Calculated properties

RhCu2Ag [P2/m] by revTPSS (remark: doubtful: it includes the strain energy of another functional's geometry) → ΔH_mix relative to RhCu3 (Cmmm) and RhAg3 (Cmmm) 80.57 meV/atom